crystal; case; theory; remark; result
amorphous SiO2 with 4.1 OH per nm²; "reaction O-H* + HfCp(NMe2)3 → O-Hf(C5H5)(NMe2)2* + HNMe2 (HfCp(NMe2)3 = (cyclopentadienyl)tris(dimethylamido)hafnium) at a full inhibitor layer of (dimethylamino)trimethylsilane (bound by SiMe3(NMe2) + H* → SiC3H9* + C2H7N; 2.8 per nm²), 1.45 nm² cell, gas at 10 Pa"; transition-state theory on r2SCAN+rVV10; "not checked against measurements; from a constrained structure, not a true saddle; one patch of a glass that a learned potential made; the slab has a lower form; with estimated vibrations"; "Ea(from adsorbed state, 250 °C) in the Arrhenius rate law 2.24 eV; log10 of the prefactor of the reaction from the adsorbed state in s⁻¹ at 250 °C 10.2; log10 of the rate constant from the adsorbed state in s⁻¹ at 250 °C -11.4; log10 of the reaction probability at 250 °C -25.5"
loss of one H atom from adsorbed CH3CH(CH3)NCHCH3 to the surface, forming CH3CH(CH3)NCCH3* and H*, on Al-terminated CuAl2(001) (θ phase); -; rev-vdW-DF2; this method missed its lab check; "reaction barrier measured from the adsorbed reactant 1.11 eV; transition-state energy relative to the gas-phase reactant -1.04 eV"
amorphous HfO2 with 6.7 OH/nm²; "dimethylbis(methylcyclopentadienyl)hafnium adsorbed on a full inhibitor layer of bis(dimethylamino)dimethylsilane (bound by SiMe2(NMe2)2 + H* → SiC4H12N* + C2H7N; 1.7 per nm²), less one molecule per cell,, in-plane cell area 1.19 nm², pressure of the gas 10 Pa"; transition-state theory on rev-vdW-DF2//r2SCAN+rVV10; "not checked against measurements; one patch of a glass that a learned potential made; with estimated vibrations"; log10(equilibrium coverage) of the molecularly adsorbed species at 250 °C, as a fraction of sites and with reactions neglected -4.3
substitutional F at the Ti site 5.1 Å below the Si/Ti-terminated Ti5Si3(0001) surface; F displaced from the lattice site after relaxation; rev-vdW-DF2; this method missed its lab check on pure metals; incorporation energy of F in place of Ti (F supplied by gaseous HF minus ½ H2, displaced atom going to crystalline Ti) 1.48 eV